| formula | symmetry | system | method | remark | result |
|---|---|---|---|---|---|
| ZnBeTe2 | No. 31 | electrons as charge carriers | HSE06 + SOC | - | S (300 K, doping 1e+18 cm⁻³) -535 uV/K; S (300 K, doping 1e+19 cm⁻³) -344 uV/K; S (300 K, doping 1e+20 cm⁻³) -184 uV/K; S (300 K, doping 1e+21 cm⁻³) -58 uV/K |
| Sr3ScIrO6 | No. 167 | p-type conduction | HSE06 + SOC | The holes are so heavy that they may hop rather than move in bands, which the calculation assumes | S (900 K, doping 1e+18 cm⁻³) 807 uV/K; S (900 K, doping 1e+19 cm⁻³) 608 uV/K; S (900 K, doping 1e+20 cm⁻³) 410 uV/K; S (900 K, doping 1e+21 cm⁻³) 205 uV/K |
| Ca3V2Si3O12 | No. 2 | - | r2SCAN+U | - | rms atomic displacement of calcium per Cartesian direction at 298 K 0.074 angstrom; rms atomic displacement of vanadium per Cartesian direction at 298 K 0.057 angstrom; rms atomic displacement of silicon per Cartesian direction at 298 K 0.057 angstrom; rms atomic displacement of oxygen per Cartesian direction at 298 K 0.071 angstrom |
| AlVO4 | No. 2 | - | DFT-r2SCAN | - | Al-projected mean phonon frequency 408 cm⁻¹; V-projected mean phonon frequency 429 cm⁻¹; O-projected mean phonon frequency 478 cm⁻¹ |
| Mg2Al2Se5 | P-3m1 | - | r2SCAN+rVV10 | - | rms atomic displacement of magnesium per Cartesian direction at 0 K 0.061 angstrom; rms atomic displacement of aluminum per Cartesian direction at 0 K 0.053 angstrom; rms atomic displacement of selenium per Cartesian direction at 0 K 0.043 angstrom |
| Gd3InO6 | No. 36 | - | DFT-r2SCAN | - | rms displacement u_rms of Gd along [100] at T = 298 K 0.067 angstrom; rms displacement u_rms of Gd along [010] at T = 298 K 0.069 angstrom; rms displacement of Gd along c at 298 K 0.065 angstrom; rms displacement u_rms of In along [100] at T = 298 K 0.092 angstrom; rms displacement u_rms of In along [010] at T = 298 K 0.083 angstrom; rms displacement of In along c at 298 K 0.062 angstrom |
| BaLaAgSe2S | No. 63 | at 600 kelvin | r2SCAN+rVV10 | - | phonon thermal conductivity 0.99 W/mK; κL (isotopically pure) 0.99 W/mK; lattice thermal conductivity κL for 100 nm grains 0.82 W/mK; lattice thermal diffusivity 0.66 mm²/s; ρc_v 1.50 MJ/(m³ K); anharmonic phonon line width in % of frequency (heat-capacity-weighted average) 4.8 |
| KAs4O6I | P6/mmm | electrons | HSE06 + SOC | - | S (600 K, doping 1e+18 cm⁻³) -611 uV/K; S (600 K, doping 1e+19 cm⁻³) -415 uV/K; S (600 K, doping 1e+20 cm⁻³) -231 uV/K; S (600 K, doping 1e+21 cm⁻³) -87 uV/K |